Q: What does DFT-r2SCAN give for orthorhombic Co<sub>7</sub>Rh (Imm2)?
A: The theoretical band gap is 0.0 eV.

Q: What does DFT-HSE06 give for monoclinic PdSBr (C2/m) (biaxial ε<sub>∥</sub> = +1.5%, (001) plane)?
A: The theoretical band gap is 1.4 eV.

Q: What does DFT-HSE06 give for rhombohedral Ni<sub>7</sub>Co (R-3m) (cell parameters taken from Mn<sub>7</sub>Co) (remark: doubtful: the cell isn't fully relaxed)?
A: The theoretical band gap is 0.0 eV.

Task: estimate the PBEsol+U result for ScKS2O8 (C2/m) (on the lattice of ScAgS2O8).
Answer: theoretical band gap 4.2 eV